Simulation summary

When the reaction C2H4* → 2 CH2* on Si-terminated MnP-type RhSi(011) (axes b < a < c) is calculated with optB88-vdW//rev-vdW-DF2 (remark: not checked against measurements), the reaction energy E_rxn, non-interacting separate adsorbates is 0.58 eV. When a Ga atom (bonded to 4 O; 2.95 Å from the defect) at an O vacancy holding one H (charge +1; as H on metal; the missing O was bonded to 3 Ga; nearest metals Ga at 1.8 Å, Ga at 2.3 Å, Ga at 2.8 Å, Ga at 3.0 Å and Ga at 3.1 Å) in amorphous indium gallium zinc oxide with an atomic ratio of In:Ga:Zn = 1:4:1 is calculated with LAK on r2SCAN geometries (remark: such values missed their lab check; a learned potential made the glass), the ⁷¹Ga quadrupole coupling C_Q (eQV_zz/h) is 23.4 MHz. We ran HSE06 hybrid DFT on Sr/Zr co-substituted wurtzite AlN with cation-site fractions of 8.33% Sr and 8.33% Zr (fully relaxed, single Al40Sr4Zr4N48 SQS, single domain) (remark: not checked against measurements) and found that its elastic constant C11 is 315 GPa, its elastic constant C12 is 133 GPa, its elastic constant C13 is 113 GPa, its elastic constant C33 is 292 GPa and its elastic constant C44 is 95 GPa. When MoO2Cl2 on the hydroxylated (001) facet of anatase-phase TiO2 carrying 4.7 terminal OH groups per nm² (molecular adsorbate, areal density 0.78 nm⁻²) is calculated with RPA+rSE@PBEsol//r2SCAN+rVV10 (remark: not checked against measurements; distant slab atoms move, so it may depend on the cell's size; the real surface's reconstruction is left out), the energy of adsorption, negative when adsorption is favorable is -1.79 eV. We ran HSE06 ΔSCF on r2SCAN+rVV10 geometries on a C atom (in CHO2; bonded to H and 2 O) of reacted HCOOH (split into CHO2 (on Hf) and H (on O)) on (-111) face of monoclinic-phase HfO2 hydroxylated to 2.3 terminal and 2.3 bridging OH nm⁻² with 2.3 coadsorbed H2O nm⁻² (θ = 0.76 nm⁻²) (remark: not checked against measurements; other products may be lower; less sure, as electrons probably drifted into a level that the hole pulls down) and found that its ΔBE(C 1s) vs. C bonded to H and 2 O in HCOOH(g) is -2.11 eV. When the gas-phase reaction Ru(chd)(CO)2 + Si(OH)(NH2)3 → RuH(OSi(NH2)3)(chd)(CO)2 (second reactant: a molecular model of a silanol on nitride; surface modeled: silicon nitride; chd: 1,3-cyclohexadiene) is calculated with transition-state theory with Eckart tunneling on ωB97M-V//ωB97X-D3(BJ) (remark: not checked against measurements; part of the path wasn't followed, so the barrier may be higher), the log₁₀ of the second-order rate constant (cm³ molecule⁻¹ s⁻¹) in the infinite-pressure limit at 100 °C is -26.9, the log₁₀ of the second-order rate constant (cm³ molecule⁻¹ s⁻¹) in the infinite-pressure limit at 200 °C is -24.7, the log₁₀ of the second-order rate constant (cm³ molecule⁻¹ s⁻¹) in the infinite-pressure limit at 300 °C is -23.3 and the log₁₀ of the second-order rate constant (cm³ molecule⁻¹ s⁻¹) in the infinite-pressure limit at 400 °C is -22.2. We ran rev-vdW-DF2//r2SCAN+rVV10 on the reaction Br(g) → Br(surface) on copper (110) surface, bare before adsorption, with 1.4 × 10¹⁴ Br atoms/cm² adsorbed (periodic surface cell, 0.72 nm² in area) (remark: r2SCAN+rVV10 missed its lab check) and found that its integral reaction energy at this coverage, averaged from zero coverage is -3.25 eV. We ran r2SCAN + T-matrix and Boltzmann transport on Br on N's site in wurtzite GaN (P63mc) (charge +2, no free-carrier scattering, averaged over directions) (remark: this method missed its lab check on dopants that give free carriers; the defect's scattering is probably a little low) and found that its κph (T = 300 K, n_def = 1 × 10¹⁷ cm⁻³) is 240 W/(m·K), its phonon thermal conductivity at room temperature and a defect density of 1 × 10¹⁸ cm⁻³ is 233 W/(m·K), its phonon contribution to the thermal conductivity at room temperature with 1 × 10¹⁹ defects per cm³ is 190 W/(m·K), its κph (T = 300 K, N_def = 1 × 10²⁰ cm⁻³) is 98.0 W/(m·K) and its lattice part of the thermal conductivity at room temperature with 1 × 10²¹ defects per cm³ is 37.8 W/(m·K).